Calculated properties

| compound | system | functional | remark | result |
|---|---|---|---|---|
| vacuum-separated ZrO2 (011) slab containing 8 cation planes and constructed from the non-centrosymmetric orthorhombic structure (space group Pca2_1) | Ps along c, 2 × (F⁻ adsorbed on the + face, F replacing O on the − face) per cell of area 38 Å² | r2SCAN on r2SCAN+rVV10 geometries | not checked against measurements; includes the effect of the field from its faces' net charge; it may have no barrier to the lower form; rough, as the bare film leaves this phase; only metastable | reaction energy ΔEr of the bare film with HF, releasing H2O, per pair of charges placed on the faces (negative if exothermic) -1.704 eV |
| vacuum-separated Hf0.5Zr0.5O2 (001) slab containing 8 cation planes and constructed from the non-centrosymmetric orthorhombic structure (space group Pca2_1) | polar along c, alternating Hf/Zr cation planes, 26 Å² surface cell with 2 O per face exchanged for 2 F each, faces named after the polarization direction as cut | one-shot HSE06 on r2SCAN+rVV10 orbitals and geometries | not checked against measurements; the film left that phase as it relaxed, and what it became depends on the search; rough, as the bare film leaves this phase | oxygen-to-fluorine substitution energy of the bare film per O replaced by 2 F (reactant HF, byproduct H2O, negative if favorable) -2.511 eV |
| a free-standing (001) film of 6 cation layers cut from polar orthorhombic (Pca21) HfO2 | polar axis c, with 2 HCl taken up on each face per 26 Å² cell, faces named by its polarization as cut | LDA on r2SCAN+rVV10 geometries | not checked against measurements; the film left that phase as it relaxed, and what it became depends on the search; rough, as the bare film leaves this phase | adsorption energy per HCl relative to the bare film (negative if favorable) -1.853 eV |